{"compound": "4H-SiC", "space_group": "P6_3mc", "system": "complex of a Sc substitutional on Si and a B substitutional on Si (Sc_Si–B_Si), 4H structure, charge state 0, defect point group C1", "method": "RPBE at r²SCAN's lattice", "mean distance from B to 2 C neighbours (for the defect's B) [Å]": 1.640}
{"compound": "an O vacancy with added F near the interface of monoclinic HfO2(001) on amorphous SiO2", "system": "6.2 Å into the amorphous SiO2 from interface 1", "method": "HSE", "remark": "one site in one model; not checked against measurements", "binding energy (positive if bound) relative to interstitial F 4.7 Å into the amorphous SiO2 (Fermi level at the CBM of monoclinic HfO2) [eV]": -0.28}
{"compound": "SiH3 adsorbed on Si-terminated HfSi(210) (axes b < c < a)", "method": "rev-vdW-DF2", "shortest bond from adsorbate Si to surface Si [Å]": 2.35, "shortest bond from adsorbate Si to surface Hf [Å]": 2.75, "shortest bond from adsorbate H to surface Hf [Å]": 2.08, "longest Si-H bond length within the adsorbate [Å]": 1.59}
{"compound": "h-BN", "space_group": "P63/mmc", "system": "N on B's site next to interstitial H, at the measured lattice, charge -2, spin 1/2, about C1 symmetry", "method": "r²SCAN on HSE06 geometries", "net spin on all the B atoms [electrons]": 0.05, "net spin on all the H atoms [electrons]": 0.02, "net spin on all the N atoms [electrons]": 0.94}
{"compound": "Si(001)-(2×1):H surface (termination intact outside the sites involved)", "system": "band of the Si-H stretch of SiH3 bonded to Si (mixed with the Si-H stretch of SiH3 bonded to C; one mode per cell) at the reacting site after the step Si2H6(g) → SiH3* + SiH3* (at the two atoms of one dimer (bare Si and bare C)), simulation cell of 2.4 nm²", "method": "GGA-PBEsol", "remark": "not checked against measurements; the product may have lower forms; rough, from few k-points", "infrared intensity (per cell, summed over both in-plane directions) [km/mol]": 50}
{"compound": "anatase TiO2", "space_group": "I41/amd", "system": "Co on Ti's site, charge +2, spin 3/2, about C1 symmetry, nucleus: O with 1 Co at 1.85 Å and 2 Ti at 1.97 Å, 1.85 Å from the atom with the most spin", "method": "HSE", "remark": "a lower, rearranged state exists", "net p spin on the atom (in its PAW sphere) [electrons]": 0.016}
{"compound": "missing O atom with N added, near the boundary of amorphous Al2O3 on amorphous InGaZn4O7", "system": "in the amorphous InGaZn4O7, 6.4 Å away from interface 1", "method": "HISS", "remark": "one site in one model; the passivant doesn't stay bonded at the defect; a nearby site is lower; a lower state of another sort isn't counted; includes a wider rearrangement of the stack; the same calculation in HSE06 missed its lab check", "transition level above valence band of amorphous InGaZn4O7 (+5/+3) [eV]": 1.81, "transition level above valence band of amorphous InGaZn4O7 (+5/+2) [eV]": 1.76}
{"compound": "CH3CH(CH3)CH3 adsorbed on the (10-11) facet of Ni2Al3 with Al as the terminating layer", "method": "rev-vdW-DF2", "C-C bond length within the adsorbate [Å]": 1.53}
{"compound": "baddeleyite (ZrO2)", "system": "Mn substitutional on Zr (Mn_Zr), +2 charge state, S = 1/2, symmetry close to C1", "method": "r²SCAN on HSE06 geometries", "remark": "the ground state is unsure; may be spin-contaminated", "net spin on all the Mn atoms [electrons]": 2.85, "net spin on all the O atoms [electrons]": -1.95, "net spin on all the Zr atoms [electrons]": 0.09}
{"compound": "Sn(NMe2)4 adsorbed on Ge(100)-(2×1), with one OH and one H on each dimer, and every OH on the same side of the row", "system": "coverage 0.78 per nm², reacted: SnC8H25N4O (with OH from the surface, on Ge)", "method": "RPBE-D3//r²SCAN+rVV10", "remark": "not checked against measurements; other products may be lower", "reactive adsorption energy from the gas (negative if exothermic) [eV]": -0.99}
{"compound": "luzonite Ga0.75Al0.25As", "system": "Re substitutional on Ga (Re_Ga), atomically ordered alloy", "method": "r²SCAN", "distance from the Re atom to its nearest neighbour, As (charge -1) [Å]": 2.41, "displacement of the Re atom from the lattice site (charge -1) [Å]": 0.11}
{"compound": "Si monovacancy near the interface between Si3N4 and Si(111)", "system": "depth 1.7 Å in Si (interface 1), site coordinated by 4 Si", "method": "HSE", "remark": "one site in one model; the defect moves or rebonds away from this site", "net spin moment (charge state +2) [μB]": 0.00, "shortest distance across the vacancy, Si-Si (charge state +2) [Å]": 3.09}
{"compound": "non-crystalline In-Zn oxide of metal composition In:Zn = 2:1", "system": "O atom (bonded to 3 In; 3.17 Å from the defect) at two interstitial H from a split H2 (charge 0; as one H on metal and a hydroxyl; the metals nearest to either H are Zn at 1.6 Å, Zn at 1.7 Å, In at 2.6 Å, Zn at 2.6 Å and In at 2.6 Å)", "method": "HSE06 on r²SCAN geometries", "remark": "such values missed their lab check; a learned potential made the glass", "quadrupole coupling C_Q of ¹⁷O [MHz]": 2.86}
{"compound": "hydroxylated α-Al2O3(0001), with 15.3 bridging OH per nm²", "system": "Al atom (bonded to 3 C, and to O of the surface) of intact adsorbed Al(iBu)3, coverage 0.73 per nm²", "method": "HSE06 ΔSCF on r²SCAN+rVV10 geometries", "remark": "not checked against measurements", "core-level Al 2p3/2 binding-energy shift (relative to Al bonded to 3 C in gaseous Al(iBu)3) [eV]": -2.05}
{"compound": "gaseous Al(SiH3)2", "system": "name: bis(silyl)aluminium", "method": "binary-encounter-Bethe (BEB) theory on Hartree-Fock orbitals with an ωB97M-V threshold", "remark": "this method missed its lab check", "peak total electron-impact ionization cross section [Å²]": 13.2}
{"compound": "aqueous-phase rupture of the Si–O linkage by the HF2⁻ ion in zirconium silicate modeled as the cluster SiF3-OZr(OH)3", "system": "3 added explicit waters, c(etchant) = 1 mol/L, along the associative path", "method": "PBE0-D3(BJ)/SMD//B3LYP-D4", "remark": "this method missed its lab check; the change with temperature is unreliable; the metal has fewer neighbors than in many solids, so may react far more easily than its film; the metal may hold too few waters; forms with a further bridge, which can be much lower, were left out", "log10 of the Eyring rate per bond in s⁻¹ (80 °C, 1 mol/L of etchant)": 5.3}
{"compound": "cubic Y2O3", "space_group": "Ia-3", "system": "N on O's site, net spin 1 μB at charge 0 and 0 μB at charge -1", "method": "HSE", "remark": "such values missed their lab check", "relaxation energy (charge 0, from the geometry of charge -1) [eV]": 1.07, "Huang Rhys factor (charge 0, from the geometry of charge -1)": 25, "effective phonon energy (charge 0, along the 0/-1 configuration coordinate) [meV]": 37, "relaxation energy (charge -1, from the geometry of charge 0) [eV]": 1.10, "Huang Rhys factor (charge -1, from the geometry of charge 0)": 25, "effective phonon energy (charge -1, along the 0/-1 configuration coordinate) [meV]": 38}
{"compound": "amorphous 1:4:1 indium-gallium-zinc oxide", "system": "O atom (bonded to 3 Ga; 2.79 Å from the defect) at an O vacancy holding one H (charge +1; as H on metal; the missing O was bonded to 1 In, 1 Ga and 1 Zn; nearest metals Ga at 1.9 Å, In at 2.2 Å, Zn at 2.2 Å, Ga at 3.4 Å and Ga at 3.6 Å)", "method": "HSE06 on r²SCAN geometries", "remark": "such values missed their lab check; a learned potential made the glass", "quadrupole coupling C_Q of ¹⁷O [MHz]": 5.48}
{"compound": "low-cristobalite SiO2(101) carrying 4.9 single (Q³) SiOH groups per 100 Å²", "system": "reaction O-AlMeCl* + NH2 → O-AlCl(CH2)* + NH3 (hydrogen abstraction by a radical; following O-H* + AlMe2Cl → O-AlMeCl* + CH4; the grafted Al is bonded to one O and one OH of the surface), simulation cell of area 1.63 nm²", "method": "r²SCAN+rVV10", "remark": "not checked against measurements; no other adsorption site was searched", "adsorption energy before reaction (negative if bound) [eV]": -0.11}
{"compound": "layered hexagonal (held flat) ZnO with Li on 4.17% of the cation sites and B on 4.17% of the cation sites", "system": "stress-free, one quasi-random Zn44Li2B2O48 cell", "method": "GGA-PBEsol", "remark": "not checked against measurements", "energy relative to the wurtzite phase [meV per formula unit]": 132.0}
{"compound": "amorphous In-Ga-Zn oxide (In:Ga:Zn = 5:1:6)", "system": "Zn atom (bonded to 4 O; 2.81 Å from the defect) at interstitial H (charge -1; as a hydroxyl; nearest metals In at 2.7 Å, Zn at 2.7 Å, Ga at 2.8 Å, Zn at 2.8 Å and Zn at 3.3 Å)", "method": "LAK on r²SCAN geometries", "remark": "such values missed their lab check; a learned potential made the glass; it may ionize in a larger cell; metals trap two of the electrons, and in HSE06 such forms are almost never as stable as charge +1", "quadrupole coupling C_Q of ⁶⁷Zn [MHz]": 19.0}
{"compound": "non-crystalline Ga-Zn oxide of metal composition Ga:Zn = 5:1", "system": "Ga atom (bonded to 4 O; 3.80 Å from the defect) at an O vacancy holding two H (charge +2; as one H on metal and a hydroxyl; the missing O was bonded to 2 Ga and 1 Zn; nearest metals Ga at 1.8 Å, Ga at 2.1 Å, Zn at 2.5 Å, Ga at 2.9 Å and Ga at 3.1 Å)", "method": "HSE06 on r²SCAN geometries", "remark": "such values missed their lab check; a learned potential made the glass", "quadrupole coupling C_Q of ⁷¹Ga [MHz]": -8.2}
{"compound": "reaction Rh(hfac)(CO)2(g) + 3 O3(g) + 9/2 H2(g) → Rh(s) + CF3CHO(g) + CO2(g) + 3 CO(g) + 3 O2(g) + CH4(g) + H2O(g) + 3 HF(g)", "system": "hfac: hexafluoroacetylacetonate", "method": "RPBE//rev-vdW-DF2", "remark": "this method missed its lab check, putting depositions too far uphill", "electronic reaction energy [eV]": -11.57, "reaction free energy with each gas at 1 bar (200 °C) [eV]": -14.89, "reaction free energy with each gas at 1 bar (300 °C) [eV]": -15.67, "reaction free energy with each gas at 1 bar (400 °C) [eV]": -16.43}
{"compound": "rutile SnO2", "system": "Tc substitutional on Sn (Tc_Sn), total magnetization (μB): 2 for q = +1, 3 for q = 0", "method": "r²SCAN", "remark": "this method missed its lab check", "transition level above valence band (+1/0) [eV]": 0.97, "transition level below conduction band (+1/0) [eV]": 0.81}
{"compound": "Zr-for-Ti substitution at one site 4.2 Å below the TiN(100) surface", "method": "r²SCAN+rVV10 on rescaled rev-vdW-DF2 geometries", "remark": "the same calculation in rev-vdW-DF2 missed its lab check on pure metals", "substitution energy (Zr taken from solid Zr, Ti returned to solid Ti) [eV]": 0.56}
{"compound": "single Pd atom adsorbed at an A-type, square-microfaceted step of Ti(0001)", "method": "transition-state theory on RPBE with PBEsol's prefactor", "remark": "the same calculation in r2SCAN+rVV10 missed its lab check on barriers", "rate per path of hopping along the step's foot (25 °C) [s⁻¹]": 1.1e+08, "rate per path of hopping along the step's foot (100 °C) [s⁻¹]": 7.8e+08, "rate per path of hopping along the step's foot (250 °C) [s⁻¹]": 7.6e+09, "rate per path of hopping along the step's foot (400 °C) [s⁻¹]": 2.7e+10}
{"compound": "antiferrodistortive TiSrO3", "system": "Hg substitutional on Ti (Hg_Ti), total magnetization (μB): 1 for q = -1, 0 for q = -2", "method": "HSE", "remark": "one charge is never the lowest (negative U); depends on the cell's size; may include a distortion of the host itself; such values missed their lab check", "emission width at 0 K (electron capture at charge -1) [eV]": 0.51}
{"compound": "monolayer WS2 with an adsorbed Nb_2 cluster", "system": "lowest-energy 2D structure, lying flat", "method": "r²SCAN+rVV10", "shortest Nb-Nb distance within the cluster [Å]": 2.42, "shortest distance to a surface S atom [Å]": 2.28, "net Bader charge on the cluster [e]": 1.74, "net Hirshfeld spin moment on the cluster [μB]": 0.0, "adhesion energy against the free cluster frozen in this shape (positive if bound) [eV]": 3.39}
{"compound": "non-crystalline In-Ga oxide of metal composition In:Ga = 1:1", "system": "O atom (bonded to 2 In and 1 Ga; to 1 In and 2 Ga without the defect; 2.55 Å from the defect) at an O vacancy holding one H (charge +1; as H on metal; the missing O was bonded to 3 In and 1 Ga; nearest metals In at 2.5 Å, In at 2.5 Å, In at 2.7 Å, Ga at 2.7 Å and In at 3.0 Å)", "method": "HSE06 on r²SCAN geometries", "remark": "such values missed their lab check; a learned potential made the glass; includes a lasting rearrangement of the glass", "quadrupole coupling C_Q of ¹⁷O [MHz]": 3.90}
{"compound": "ferroelectric orthorhombic HfO2", "system": "N substitutional on O (N_O), O site in a shell of 4 Hf, mean radius 2.18 Å, charge states 0 and -1 with net moments of 1 μB and 0 μB respectively, the 0 state being metastable", "method": "HSE", "mass-weighted displacement ΔQ between the charge states (0/-1) [amu^½ Å]": 3.33, "largest displacement of an atom between the charge states (0/-1) [Å]": 0.13}
{"compound": "bulk GaAs (F-43m) in which 3.12% of the gallium sites are occupied by zirconium (impurity density 6.9×10²⁰ cm⁻³)", "system": "regularly spaced neutral dopants, constrained to the pristine r2SCAN cell, no SO coupling", "method": "TASK on r²SCAN geometries", "remark": "not checked against measurements", "band velocity relative to the undoped band's (corrected for the array's band folding, conduction band, at the level that one electron per dopant would reach)": 0.88, "spectral weight kept by the unfolded band (conduction band, at the level that one electron per dopant would reach) [%]": 82, "share of the band on Zr (conduction band, at the level that one electron per dopant would reach) [%]": 5.3, "share of the band on the replaced atom before doping (conduction band, at the level that one electron per dopant would reach) [%]": 1.9}
{"compound": "MgZnO2, Pmc2₁ phase, with 3.12% of O replaced by F (1.3 × 10^21 cm^-3)", "system": "ordered alloy, periodic array of neutral dopants, site beside 2 Mg and 2 Zn, at the undoped r2SCAN lattice, site symmetry m, no spin-orbit coupling", "method": "TASK on r²SCAN geometries", "remark": "not checked against measurements; another form is close in energy, and other methods may prefer it", "number of free electrons per dopant": 1}